Compound  System  Theory  Remark  Result
bare m-ZrO2(001) surface  ordered monolayer of the sulfonic acid C10H5F17O3S (R-SO3H → RSO3* + H*, R = 1H,1H,2H,2H-perfluorodecyl, H* on a surface anion), 3.73 molecules per square nanometre, with 1 in the computational cell  optB88-vdW on rev-vdW-DF2 geometries  this kind of calculation missed its lab check; such changes were mostly too negative; the surface may rebuild to a lower form  change in work function on coating (the step in the vacuum level, with no band bending) 0.78 eV
unmodified platinum (111)  ordered monolayer of the carboxylic acid C5H10O2 (R-COOH → RCOO* + ½ H2, R = butyl), 4.28 molecules per square nanometre, with 2 in the computational cell  r2SCAN+rVV10 on rev-vdW-DF2 geometries  this kind of calculation missed its lab check; such changes were mostly too negative  change in work function on coating -1.92 eV